DFT results

a-SiO$_{2}$ with a surface OH coverage of 4.1 per nm², (cyclopentadienyl)indium adsorbed, in-plane cell area 1.45 nm², pressure of the gas 10 Pa by transition-state theory on HSE06-D3(BJ)//r2SCAN+rVV10 (remark: not checked against measurements; one patch of a glass that a learned potential made; the reference surface relaxed to a lower form; the slab has a lower form) => log10 of the equilibrium fractional coverage by the intact molecule, ignoring reactions (250 °C) -3.8
W (110), bare, bis(cyclopentadienyl)dimethylhafnium adsorbed on a full inhibitor layer of aniline (bound by aniline → C6H6N* + ½ H2; 2.0 per nm²), in-plane cell area 1.48 nm², pressure of the gas 10 Pa by transition-state theory on r2SCAN+rVV10 (remark: not checked against measurements; with estimated vibrations) => log10 of the equilibrium fractional coverage by the intact molecule, ignoring reactions (250 °C) -5.2
Ru (0001), bare, HfCl4 adsorbed on a full inhibitor layer of benzenethiol (bound by PhSH → C6H5* + S* + ½ H2; 1.9 per nm²), less one molecule per cell,, in-plane cell area 1.57 nm², pressure of the gas 10 Pa by transition-state theory on rev-vdW-DF2//r2SCAN+rVV10 (remark: not checked against measurements; with estimated vibrations) => log10 of the equilibrium fractional coverage by the intact molecule, ignoring reactions (250 °C) 0.0
a-Al$_{2}$O$_{3}$ with a surface OH coverage of 7.2 per nm², WF6 adsorbed on a full inhibitor layer of acetic acid (bound by AcOH + OH* → C2H3O2* + H2O; 5.4 per nm²), less one molecule per cell,, in-plane cell area 1.11 nm², pressure of the gas 10 Pa by transition-state theory on rev-vdW-DF2//r2SCAN+rVV10 (remark: not checked against measurements; one patch of a glass that a learned potential made; the reference layer relaxed to a lower form; the slab has a lower form; with estimated vibrations) => log10 of the equilibrium fractional coverage by the intact molecule, ignoring reactions (400 °C) -9.7
bare TiN(100), tricarbonyl(1,3-cyclohexadiene)ruthenium adsorbed on a full inhibitor layer of butanethiol (bound by BuSH → C4H9S* + ½ H2; 5.6 per nm²), 1.78 nm² cell, gas at 10 Pa by transition-state theory on optB88-vdW//r2SCAN+rVV10 (remark: not checked against measurements; its electronic state is in doubt; the reference layer relaxed to a lower form; with estimated vibrations) => log10 of the equilibrium fractional coverage by the intact molecule, ignoring reactions (250 °C) -9.8
β-Si$_{3}$N$_{4}$(0001) with surface group densities of 6.0 nm⁻² (OH) and 6.0 nm⁻² (NH), tetrakis(dimethylamido)hafnium adsorbed on a full inhibitor layer of (dimethylamino)trimethylsilane (bound by SiMe3(NMe2) + H* → SiC3H9* + C2H7N; 2.0 per nm²), in-plane cell area 1.50 nm², pressure of the gas 10 Pa by transition-state theory on r2SCAN+rVV10 (remark: not checked against measurements; the slab has a lower form; with estimated vibrations) => log10 of the equilibrium fractional coverage by the intact molecule, ignoring reactions (250 °C) -10.8
Mo (110), bare, bis(ethylcyclopentadienyl)ruthenium adsorbed on a full inhibitor layer of ethanol (bound by EtOH → C2H5O* + ½ H2; 5.9 per nm²), in-plane cell area 1.54 nm², pressure of the gas 10 Pa by transition-state theory on rev-vdW-DF2//r2SCAN+rVV10 (remark: not checked against measurements; with estimated vibrations) => log10 of the equilibrium fractional coverage by the intact molecule, ignoring reactions (250 °C) -9.5
Cu (111), bare, bis(cyclopentadienyl)ruthenium adsorbed on a full inhibitor layer of 3-hexyne (bound by hexyne → C6H9* + ½ H2; 2.7 per nm²), in-plane cell area 1.48 nm², pressure of the gas 10 Pa by transition-state theory on rev-vdW-DF2//r2SCAN+rVV10 (remark: not checked against measurements; with estimated vibrations) => log10 of the equilibrium fractional coverage by the intact molecule, ignoring reactions (250 °C) -8.3